Calculated properties

Formula  Symmetry  Case  Method  Remark  Result
MgLa₂Co₂  Cmmm  -  BEEF-vdW  doubtful: it includes the strain energy of another functional's geometry  energy of formation -0.1 eV/atom
LiZrCu4  F-43m  -  AM05  -  density of states within about 0.2 eV of the Fermi level 0.595 states/eV per atom
SrAlO₃  Pm3̄m  -  HSE06  -  theoretical band gap 0.0 eV
ordered Y₂Hf₀.₅Zr₁.₅O₇  R3̄m  (0001) biaxial strain, ε = -1.5%  r2SCAN  -  volume 13 Å³/atom
KBa₂O₆Cl  R3̄m  -  MACE-MPA-0 (machine-learned potential)  -  volume 16 Å³/atom
CrCo₇  P6̄m2  -  MEAM (force field)  -  shear modulus (Hill average) 75.52 GPa; Young's modulus (Hill average) 201.3 GPa; elastic constant C11 315.4 GPa; elastic constant C12 154.0 GPa; elastic constant C13 140.6 GPa; elastic constant C33 304.6 GPa
ordered Ta₂In₀.₅Ga₀.₅  C2/m  (001) biaxial strain, ε = +2%  CHGNet 0.3.0 (machine-learned potential)  doubtful: it relaxed to a cell whose proportions differ from the given one's by over 8%  volume 18 Å³/atom
BaBiCuS3  Cmcm  -  r2SCAN  -  energy of formation -1.1 eV/atom
Ba₂MgP₂  Cmc2₁  -  PBEsol  -  energy of formation -1.0 eV/atom
MgLaAgSi2  I-4m2  -  HSE06  -  volume 20 Å³/atom
Cu2GaAlSe4  Aem2  +1.2% biaxial strain in the (001) plane  PBEsol  -  volume 22 Å³/atom
B₂AsBi  R3m  uniaxially strained by +2% along [112̄0]  M08-HX  -  theoretical band gap 2.4 eV
WC₂  R3̄m  -  optB86b-vdW  -  density of states within about 0.2 eV of the Fermi level 0.271 states/eV per atom; mean Fermi velocity 9.197 10⁵ m/s
D019 MoIr₃  -  uniaxially strained by -1.5% along [11̄00]  LDA  -  density of states within about 0.2 eV of the Fermi level 0.598 states/eV per atom
ZrPt₂  Immm  -  LDA  doubtful: it includes the strain energy of another functional's geometry  energy of formation -1.0 eV/atom
IrCo₄Ag  P3m1  -  PBEsol+SOC  -  density of states within about 0.2 eV of the Fermi level 0.849 states/eV per atom; largest spin moment on one atom 1.689 μB; largest orbital moment on one atom, in size 0.101 μB